Calculated properties

Within DFT (r2SCAN), Al3AuLa (space group I4mm) is found to have a spectral reflectance R(λ) at 450 nm of 54 %, a spectral reflectance R(λ) at 550 nm of 57 %, a spectral reflectance R(λ) at 633 nm of 60 % and a spectral reflectance R(λ) at 650 nm of 60 %. Within DFT (r2SCAN), AlGaSc2C (space group P4/mmm) is found to have a spectral reflectance R(λ) at 450 nm of 49 %, a spectral reflectance R(λ) at 550 nm of 50 %, a spectral reflectance R(λ) at 633 nm of 54 % and a spectral reflectance R(λ) at 650 nm of 54 %. Al3NiZr (space group P2_1/m) was studied in DFT (r2SCAN), where its spectral reflectance R(λ) at 450 nm equals 50 %, its spectral reflectance R(λ) at 550 nm equals 51 %, its spectral reflectance R(λ) at 633 nm equals 52 % and its spectral reflectance R(λ) at 650 nm equals 52 %. ordered LiMg1.5Cd0.5Au (space group P-4m2) was studied in DFT (r2SCAN), where its spectral reflectance R(λ) at 450 nm equals 18 %, its spectral reflectance R(λ) at 550 nm equals 81 %, its spectral reflectance R(λ) at 633 nm equals 88 % and its spectral reflectance R(λ) at 650 nm equals 88 %. Within DFT (r2SCAN), Al2Pt8Nb (space group C2/m) is found to have a spectral reflectance R(λ) at 450 nm of 60 %, a spectral reflectance R(λ) at 550 nm of 60 %, a spectral reflectance R(λ) at 633 nm of 58 % and a spectral reflectance R(λ) at 650 nm of 57 %. GaFe2Si (space group P4/mmm) was studied in DFT (r2SCAN), where its spectral reflectance R(λ) at 450 nm equals 42 %, its spectral reflectance R(λ) at 550 nm equals 51 %, its spectral reflectance R(λ) at 633 nm equals 52 % and its spectral reflectance R(λ) at 650 nm equals 51 %. Cu3PO4 (copper(I) phosphate) (space group P-43m) was studied in DFT (r2SCAN), where its spectral reflectance R(λ) at 450 nm equals 14 %, its spectral reflectance R(λ) at 550 nm equals 15 %, its spectral reflectance R(λ) at 633 nm equals 14 % and its spectral reflectance R(λ) at 650 nm equals 14 %. Within DFT (r2SCAN), Ga6Pt9Ca2 (space group P6/mmm) is found to have a spectral reflectance R(λ) at 450 nm of 62 %, a spectral reflectance R(λ) at 550 nm of 65 %, a spectral reflectance R(λ) at 633 nm of 68 % and a spectral reflectance R(λ) at 650 nm of 68 %. Within DFT (r2SCAN), ZnAgMg (space group P-6m2) is found to have a spectral reflectance R(λ) at 450 nm of 75 %, a spectral reflectance R(λ) at 550 nm of 69 %, a spectral reflectance R(λ) at 633 nm of 69 % and a spectral reflectance R(λ) at 650 nm of 74 %. Within DFT (r2SCAN), Mg4NiZn (space group I4/mcm) is found to have a spectral reflectance R(λ) at 450 nm of 74 %, a spectral reflectance R(λ) at 550 nm of 72 %, a spectral reflectance R(λ) at 633 nm of 72 % and a spectral reflectance R(λ) at 650 nm of 74 %. Within DFT (r2SCAN), ordered Mg0.5Zn0.5Cu2 (space group F-43m) is found to have a spectral reflectance R(λ) at 450 nm of 64 %, a spectral reflectance R(λ) at 550 nm of 68 %, a spectral reflectance R(λ) at 633 nm of 82 % and a spectral reflectance R(λ) at 650 nm of 83 %. Within r²SCAN+rVV10, Bi4Pd3La3 (space group I-43d) is found to have a spectral reflectance R(λ) at 450 nm of 45 %, a spectral reflectance R(λ) at 550 nm of 44 %, a spectral reflectance R(λ) at 633 nm of 43 % and a spectral reflectance R(λ) at 650 nm of 43 %.